DFT results

compound & case & functional & remark & result \\
\hline
Si0.5Ge0.5(100)-(2×1), with one H on each dimer atom & reaction Si-H* + GaMe3 → Si-GaMe2* + CH4 (ligand exchange on a hydrogen-ended surface), 1.22 nm² cell & r2SCAN+rVV10 & not checked against measurements; one random arrangement of the alloy & activation energy from the adsorbed state 1.05 eV; apparent barrier referenced to separated reactants 0.57 eV; reverse activation energy from the adsorbed products 1.70 eV; E_a,overall incl. desorption (largest energy increase from any state to a later one) 1.05 eV \\
GaN (gallium(III) nitride) & Ni in an interstitial position (Ni_i), charge +1, spin 1/2, about Cs symmetry, nucleus: Ga with 4 N at 1.90 to 2.04 Å and 1 Ni at 2.38 Å, 2.38 Å from the atom with the most spin & HSE06 & - & N↑ − N↓ in the atom's Voronoi cell 0.000 electrons; PAW-sphere s spin population of the atom -0.001 electrons; l = 1 component of the spin population in the atom's PAW sphere 0.004 electrons \\
the gas-phase ion-pair formation e⁻ + RuCp(SiH3)(CO)2 → RuCp(CO)2⁺ + SiH3⁻ + e⁻ & - & PBE0-D3(BJ)//ωB97X-D3(BJ) & not checked against measurements & thermochemical onset at 0 K 8.68 eV \\
reaction RhCp(CO)2* → RhCp(CO)* + CO* on Al/Rh-terminated RhAl(110) & - & RPBE//rev-vdW-DF2 & this method puts whole depositions too far uphill & reaction energy E_rxn, non-interacting separate adsorbates -0.80 eV \\